Computed values

Calculations on [Zr(O2)(H2O)6]²⁺ in aqueous solution (distorted dodecahedral, singlet, ligand bound by 2 O; ligand, in any protonation state: peroxide) with ωB97M-V/SMD//B3LYP-D4 with no outer waters yield an E_HOMO of -9.426 eV, a LUMO energy level (E_LUMO, potentially a diffuse state) of 0.350 eV, a continuum-model energy of solvation of -1057.8 kJ/mol and a dipole moment relative to the centre of mass of 18.94 D.
With r²SCAN with a full core hole, we obtain for an O atom (neighbours In at 2.07 Å (which has 5 O), In at 2.09 Å (5 O), Zn at 2.27 Å (5 O)) in a-InZnO (In:Zn = 1:1) (quenched, defect-free, sample ID 3, 1 eV broadening applied, energy calibrant: measured ZnO peak) (remark: not checked against measurements; a learned potential made the glass) an O K-edge XAS peak cross-section (1st of 4 peaks) of 0.82 Mb, a X-ray absorption cross-section σ at the 2nd of 4 O K-edge peaks of 0.74 Mb, an absolute height of the 3rd of 4 oxygen K-edge absorption peaks of 0.57 Mb and an absolute height of the 4th of 4 oxygen K-edge XAS peaks of 0.46 Mb.
With HISS + transition-state theory with a kT/h prefactor, we obtain for a C dangling bond (backed by three Si, a C adatom over a second-layer C) near the interface of nitrided SiO2 on the polar faces of 4H-SiC (0.5 Å into the amorphous SiO2 from interface 1, the Si face, (0001), of 4H-SiC against nitrided SiO2, total charge +1, reaction: C-H + H on an anion → bare C + H2) (remark: one path at one site in one model; the bonds that change differ from those named; an end point may not be fully relaxed; more than one step, with one saddle converged; the same calculation in HSE06 missed its lab check) a log10(k_reverse [s⁻¹]) at 125 °C, incl. ZPE of -0.6 and a log10(k_reverse [s⁻¹]) at 400 °C, incl. ZPE of 5.2.
With ωB97M-V//ωB97X-D3(BJ), we obtain for the gas-phase dissociation Ti(NH2)⁻ → Ti + NH2⁻ (remark: not checked against measurements; a ground state's spin is unsure) a D(0 K) of 3.32 eV.
Calculations on the gas-phase fragmentation of HfCl3(NiPr2) into separated NiPr2⁺ (isomerized) and HfCl3⁻ ions by inelastic electron scattering with B2GP-PLYP-D3(BJ)//ωB97X-D3(BJ) (remark: not checked against measurements) yield a thermochemical onset at 0 K of 8.21 eV.
With ωB97M-V/SMD//B3LYP-D4, we obtain for the aqueous cleavage of the Si-N bond of Si(NH2)2-NH in the ring Si(NH2)2NH(SiH2NH)2 (a cluster model of silicon nitride) by F⁻ (explicit solvation by 3 further H2O, 1 mol dm⁻³ etchant, by an associative mechanism) (remark: this method missed its lab check) a free energy of the product complex with respect to the isolated reactants at 25 °C of 0.5 kJ/mol.
Calculations on RuCp2 adsorbed on TiN(111), with a full layer of O in the places of the next N (molecularly adsorbed at 1.08 per nm²) with r²SCAN+rVV10 (remark: an idealized termination; a bond of the surface opens) yield a min. d(Ru–Ti), adsorbate Ru to surface Ti of 2.83 Å, a largest-magnitude change in Ru-C bond length on adsorption (signed) of 0.050 Å and a largest change in C–C bond distance upon adsorption of 0.010 Å.
Calculations on a free-standing (100) film of 8 cation layers cut from tetragonal (P42/nmc) ZrO2 (indexed on a 3.6 × 3.6 × 5.2 Å cell, with 2 H2O taken up on each face per 37 Å² cell) with r²SCAN+rVV10 (remark: not checked against measurements) yield an average M–H2O bond length for surface H2O coordinated to 1 cation of 2.30 Å and a mean Bader charge q_B of surface H2O ligands bound to 1 metal centre of 0.00 e.
Calculations on the Σ59 (553)[1-10] symmetric tilt grain boundary in CsCl-type NiAl with r²SCAN yield a largest cavity radius, center to nearest nucleus of 2.04 Å.
With rev-vdW-DF2, we obtain for the OH/ZrSi2(021) adlayer (Si-terminated substrate, axes c < a < b) (A = 0.92 nm²) (remark: the surface itself rearranges; may be far too high, as forms that rebuild the surface were set aside) a surface work function at 15.3 adsorbates/nm² of 3.15 eV, an average Bader charge per adsorbate at a coverage of 15.3 nm⁻² of -0.81 e, a surface work function at 19.7 adsorbates/nm² of 3.71 eV and an average Bader charge per adsorbate at a coverage of 19.7 nm⁻² of -0.81 e.
With HISS, we obtain for Na on Hf's site in monoclinic HfO2 in P21/c (net spin 3 μB at charge +2 and 2 μB at charge +1) (remark: the spin is unsure; the same atoms are lower as another defect; the host also self-traps holes; such values missed their lab check) a Franck-Condon photoionization energy for hole release from charge +2 of 2.37 eV.
With HSE, we obtain for the N_O–Ge_In complex in bixbyite In2O3 in Ia-3 (charge +1, spin 1/2, on the In site with 6 O at a mean 2.18 Å, about C1 symmetry, nucleus: In with 6 O at 2.12 to 2.29 Å, 4.06 Å from the atom with the most spin) (remark: this charge is never the stable one) a spin-up minus spin-down electron count in the atom's Voronoi cell of -0.001 electrons.
With HSE06 (relaxed in HSE06), we obtain for H interstitial in amorphous In-Ga-Zn-O (In:Ga:Zn = 3:2:1) (structure 3, 174 atoms per cell) (remark: a learned potential made the glass; not checked against measurements; the RPA puts such levels lower in energy) an energy below the CB edge at which the formation energies of the most stable +1 site and the most stable -1 site cross (hydride only for charge -1) of -1.09 eV and an energy of the conduction band minimum relative to the (+1/-1) transition level, between each charge state's most favourable site of -0.84 eV.
With r²SCAN, we obtain for antipolar orthorhombic (Pbca) ZrO2 with Ce on 6.25% of the cation sites (clamped to the polar phase's (111) plane at +2% biaxial strain, in its own lowest orientation, one quasi-random Zr30Ce2O64 cell) (remark: not checked against measurements) a film energy relative to the polar orthorhombic phase (Pca2_1) film of 2.5 meV per formula unit.
Calculations on the pseudomorphic Ru_2ML/Ir(111) surface with RPBE (remark: the added element's arrangement is assumed) yield a vacuum work function of 4.68 eV.
Calculations on RP-structured Sr2ZrO4 ((001)-oriented single-domain P42/ncm film, misfit strain u_m = +2%, parent RP axes ordered a ≤ b, 0 K, fixed-strain boundary conditions) with r²SCAN+rVV10 with PBEsol's Born charges and ε∞ (remark: not checked against measurements) yield a secant permittivity along the film normal between ±1 MV/cm of 13.6, a field-induced polarization perpendicular to the film at 1 MV/cm of 1.11 μC/cm² and an electrostatic energy density stored at 1 MV/cm along the film normal of 0.56 J/cm³.
With B3LYP-D4/C-PCM, we obtain for the second transition state in the aqueous oxidation of the Ge-Si bond of Ge(SiH3)(OH)2-SiH3 (a cluster model of SiGe) by peracetic acid (3 further explicit waters, etchant at 1 mol/L, multistep oxidation; at this point: Si-O forms and Ge-O breaks) a distance between the central Ge and the leaving Si of 2.405 Å and a modulus of the imaginary frequency ω_i of 91 1/cm.
With DD-RSH-CAM, we obtain for the O_i defect in ZnSe (remark: a further charge may be stable; a lower state may be missing; this method missed its lab check) a maximum stable charge state of 0.00 e and a minimum stable charge state of -2 e.
Calculations on F interstitial in low-density amorphous InGaZnO4 (5.53 g/cm³) (fluoride site at q = -1, bond lengths F–Ga 2.04 Å and F–In 2.31 Å, E_F at the CBM, referenced to ½F2) with DD-PBE0 (remark: a learned potential made the glass; not checked against measurements; one site in one model) yield a defect formation energy E^f[X^q] for q = -1 of -3.55 eV.
With optB88-vdW//rev-vdW-DF2, we obtain for CH3C(CH3)NH* → CH3C(CH3)N* + H* on the Si-terminated (10-11) surface of hexagonal MoSi2 (remark: not checked against measurements) a Δ_rE for separately adsorbed species of -0.19 eV.
With PBE0-D3(BJ)/SMD//B3LYP-D4, we obtain for the Al-O bond-breaking reaction in wet etching of Al silicate (cluster model [Al(OH)3-OSi(OH)3]⁻) by aqueous HCl (route starting with metal binding of the new group, in 1 M pre-associated etchant with 3 extra explicit solvent waters) (remark: this method missed its lab check; includes the metal's uptake of water; the metal may hold too few waters; forms with a further bridge, which can be much lower, were left out) a Gibbs energy change ΔG for forming the prereaction complex from the separated reactants at 25 °C of -38.7 kJ/mol, a Gibbs free energy of the first transition state (Al-Cl bond formation and H transfer) relative to the separated reactants at 25 °C of 14.6 kJ/mol, a G(intermediate) − G(separated reactants) at 25 °C (bond intact, new non-aqua ligand on the metal) of 4.3 kJ/mol, a Gibbs energy of the Al–O cleavage transition state (TS2) at 25 °C measured from the reactants at infinite separation of 15.7 kJ/mol and a free energy of the product complex with respect to the isolated reactants at 25 °C of -5.0 kJ/mol.
With ωB97X-D3(BJ), we obtain for gaseous IrS3 (name: iridium trisulfide) a harmonic frequency ω_1 (of 6 modes, lowest first) of 103 1/cm, a harmonic frequency ω_2 (of 6 modes, lowest first) of 145 1/cm, a harmonic frequency ω_3 (of 6 modes, lowest first) of 171 1/cm, a harmonic frequency ω_4 (of 6 modes, lowest first) of 493 1/cm, a harmonic frequency ω_5 (of 6 modes, lowest first) of 534 1/cm and a harmonic frequency ω_6 (of 6 modes, lowest first) of 538 1/cm.
With r²SCAN on HSE06 geometries, we obtain for the H_i–V_C complex in C in Fd-3m (charge -2, spin 1/2, about Cs symmetry, nucleus: C with 4 C at 1.48 to 1.55 Å, 1.48 Å from the atom with the most spin, mean of 2 alike, the higher in isotropic coupling's size of 2 such) (remark: in a test radical the isotropic part was over 25% off the all-electron value) a carbon-13 contact hyperfine coupling of -15.6 MHz and a dipolar part of the ¹³C hyperfine interaction, (A∥ − A_iso)/2 of 0.84 MHz.
Calculations on an O atom (bonded to 1 In and 2 Ga; 2.55 Å from the defect) at an O vacancy holding one H (charge -1; as H on metal; the missing O was bonded to 3 Ga; nearest metals Ga at 1.8 Å, Ga at 2.2 Å, Ga at 2.4 Å, Ga at 2.8 Å and Zn at 3.2 Å) in amorphous mixed oxide of indium, gallium and zinc in the atomic proportions 1:4:1 with HSE06 on r²SCAN geometries (remark: such values missed their lab check; a learned potential made the glass; it may ionize in a larger cell; metals trap two of the electrons, and in HSE06 such forms are almost never as stable as charge +1) yield an oxygen-17 quadrupolar coupling C_Q of 6.66 MHz.